DFT results

[GGA-PBEsol] zirconium dioxide (ZrO2), (101)-oriented film, about 15 Å thick, with Se for the outermost O: mean distance to the nearest neighbour = 2.183 Å, height between the outermost atoms = 15.03 Å, distance from a replaced site to the nearest atom of the rest of the film = 2.649 Å
[rev-vdW-DF2] SnGeSe2 [Pmc21], sheet, 1 layer: mean distance to the nearest neighbour = 2.625 Å, height between the outermost atoms = 2.703 Å, lattice constant a = 4.090 Å, lattice constant b = 4.396 Å
[GGA-PBEsol] PtTe, (10-10)-oriented film, about 7 Å thick, with Se for the outermost Te: mean distance to the nearest neighbour = 2.696 Å, height between the outermost atoms = 5.342 Å, distance from a replaced site to the nearest atom of the rest of the film = 2.691 Å
[r²SCAN] IGZO (InGaZnO4) [R3m], (11-20) facet, 8.2 Å film: mean distance to the nearest neighbour = 1.940 Å, distance between the film's outermost nuclei = 6.809 Å, shortest distance between two atoms = 1.841 Å
[GGA-PBEsol] Fe2Ni3Ru [P4/mmm], (110) facet, 7.1 Å film: mean distance to the nearest neighbour = 2.435 Å, distance between the film's outermost nuclei = 5.349 Å, shortest distance between two atoms = 2.420 Å
[PBE+D3(BJ)] SSeSn [P3m1], isolated sheet, 3 layers: mean distance to the nearest neighbour = 2.638 Å, height between the outermost atoms = 14.83 Å, mean spacing of the layers = 5.851 Å
[GGA-PBEsol] Al2CTe [R3m], (11-20) facet, 5.4 Å film: mean distance to the nearest neighbour = 2.091 Å, distance between the film's outermost nuclei = 4.516 Å, shortest distance between two atoms = 1.861 Å
[GGA-PBEsol] CoFe [P21/m], (010) facet, 9.9 Å film: mean distance to the nearest neighbour = 2.379 Å, distance between the film's outermost nuclei = 7.933 Å, shortest distance between two atoms = 2.352 Å
[r²SCAN] GaSnTe2 [P4/mmm], (110) facet, 15.2 Å film: mean distance to the nearest neighbour = 2.991 Å, distance between the film's outermost nuclei = 12.69 Å, shortest distance between two atoms = 2.835 Å
[GGA-PBEsol] AlN2Y [P3m1], (11-20) facet, 6.9 Å film: mean distance to the nearest neighbour = 1.965 Å, distance between the film's outermost nuclei = 5.748 Å, shortest distance between two atoms = 1.806 Å
[PBE+D3(BJ)] monoclinic GaTe [C2/m], sheet, 1 layer: mean distance to the nearest neighbour = 2.554 Å, height between the outermost atoms = 5.465 Å, lattice constant a = 4.199 Å, lattice constant b = 23.25 Å
[GGA-PBEsol] COTi2 [R-3m], (10-10) facet, 3.5 Å film: mean distance to the nearest neighbour = 1.976 Å, distance between the film's outermost nuclei = 4.189 Å, shortest distance between two atoms = 1.880 Å
[GGA-PBE] O4TiV [I-4m2], (100) facet, 7.5 Å film: mean distance to the nearest neighbour = 1.830 Å, distance between the film's outermost nuclei = 6.106 Å, shortest distance between two atoms = 1.731 Å
[LDA] ordered YSc0.5In0.5N2 [R-3m], (11-20) facet, 6.7 Å film: mean distance to the nearest neighbour = 2.135 Å, distance between the film's outermost nuclei = 5.017 Å, shortest distance between two atoms = 2.035 Å
[r²SCAN] CoCuN4Sr4 [C2/m], (100) facet, 12.4 Å film: mean distance to the nearest neighbour = 2.095 Å, distance between the film's outermost nuclei = 10.10 Å, shortest distance between two atoms = 1.666 Å
[GGA-PBEsol] monoclinic HfO2 [P21/c], (010) surface, 10.4 Å film: mean distance to the nearest neighbour = 2.025 Å, distance between the film's outermost nuclei = 9.347 Å, shortest distance between two atoms = 1.911 Å